Calculated properties

[r²SCAN+rVV10] BiSm₂Tl₃Se₆ [#12]: electron DOS mass m_de = 0.29 m0, electron effective density of states (Nc) at 300 K = 4e+18 per cm³, ΔE to next CB = 0.70 eV, hole effective mass = 0.38 m0, hole DOS mass m_dh = 0.39 m0, effective density of states at the valence band edge at 300 K = 6.1e+18 per cm³
[r²SCAN+U] MoLiP₂O₇ [#4]: electron DOS mass m_de = 2.4 m0, electron effective density of states (Nc) at 300 K = 9.5e+19 per cm³, gap to the next-higher conduction band in the same spin channel = 0.06 eV, separation between the spin-up and spin-down conduction band minima = 0.07 eV, hole effective mass = 12 m0, hole DOS mass m_dh = 12 m0
[DFT-r2SCAN] BaLa2CuO5 [I4/mcm]: electron DOS mass m_de = 15 m0, electron effective density of states (Nc) at 300 K = 1.4e+21 per cm³, gap to the next-higher conduction band in the same spin channel = 2.43 eV, hole effective mass = 4.0 m0, hole DOS mass m_dh = 3.5 m0, effective density of states at the valence band edge at 300 K = 1.7e+20 per cm³
[r²SCAN+U] Ta₂NiMg₂O₈ [#15]: electron DOS mass m_de = 2.9 m0, electron effective density of states (Nc) at 300 K = 1.2e+20 per cm³, gap to the next-higher conduction band in the same spin channel = 0.05 eV, separation between the spin-up and spin-down conduction band minima = 0.61 eV, hole effective mass = 3.5 m0, hole DOS mass m_dh = 3.4 m0
[r²SCAN+rVV10] SbSiSe3 [R-3]: electron DOS mass m_de = 0.20 m0, electron effective density of states (Nc) at 300 K = 2.3e+18 per cm³, ΔE to next CB = 0.94 eV, hole effective mass = 0.61 m0, hole DOS mass m_dh = 1.0 m0, effective density of states at the valence band edge at 300 K = 2.7e+19 per cm³
[DFT-r2SCAN] InCuRbF₆ [#74]: electron DOS mass m_de = 7.3 m0, electron effective density of states (Nc) at 300 K = 5e+20 per cm³, gap to the next-higher conduction band in the same spin channel = 2.02 eV, hole effective mass = 17 m0, hole DOS mass m_dh = 10 m0, effective density of states at the valence band edge at 300 K = 8.2e+20 per cm³
[r²SCAN+rVV10] SnSeS [#186]: electron DOS mass m_de = 0.81 m0, electron effective density of states (Nc) at 300 K = 1.8e+19 per cm³, ΔE to next CB = 0.38 eV, hole effective mass = 1.8 m0, hole DOS mass m_dh = 6.0 m0, effective density of states at the valence band edge at 300 K = 3.7e+20 per cm³
[DFT-r2SCAN] K2NHS2O6 [C2/c]: electron DOS mass m_de = 0.55 m0, electron effective density of states (Nc) at 300 K = 1e+19 per cm³, ΔE to next CB = 1.20 eV, hole effective mass = 18 m0, hole DOS mass m_dh = 13 m0, effective density of states at the valence band edge at 300 K = 1.1e+21 per cm³
[DFT-r2SCAN] RuYRa₂O₆ [#225]: electron DOS mass m_de = 1.3 m0, electron effective density of states (Nc) at 300 K = 3.6e+19 per cm³, gap to the next-higher conduction band in the same spin channel = 0.48 eV, hole effective mass = 3.2 m0, hole DOS mass m_dh = 3.8 m0, effective density of states at the valence band edge at 300 K = 1.9e+20 per cm³
[r²SCAN+rVV10] InCuNaCl₆ [#5]: electron DOS mass m_de = 14 m0, electron effective density of states (Nc) at 300 K = 1.4e+21 per cm³, gap to the next-higher conduction band in the same spin channel = 2.35 eV, hole effective mass = 4.0 m0, hole DOS mass m_dh = 8.3 m0, effective density of states at the valence band edge at 300 K = 6e+20 per cm³
[r²SCAN+U] UInCaCl₆ [#163]: electron DOS mass m_de = 3.0 m0, electron effective density of states (Nc) at 300 K = 1.3e+20 per cm³, gap to the next-higher conduction band in the same spin channel = 0.00 eV, separation between the spin-up and spin-down conduction band minima = 0.28 eV, hole DOS mass m_dh = 31 m0, effective density of states at the valence band edge at 300 K = 4.4e+21 per cm³
[DFT-r2SCAN] Ra₂CdP₃O₁₁ [#44]: electron DOS mass m_de = 15 m0, electron effective density of states (Nc) at 300 K = 1.4e+21 per cm³, gap to the next-higher conduction band in the same spin channel = 4.37 eV, separation between the spin-up and spin-down conduction band minima = 4.36 eV, hole effective mass = 5.6 m0, hole DOS mass m_dh = 6.4 m0